r2SCAN predicts that CuAg5Al9 in C2, No. 5 has a density of states within about 0.4 eV of the Fermi level of 0.311 states/eV per atom and an energy of mixing from Ag2Al3 and Cu2Al3 in the Immm structure of 11.94 meV/atom. PBEsol gives the (11-20) surface of HgBiAs in P3m1 (10.2 Å film) a calculated band gap of 0.0 eV.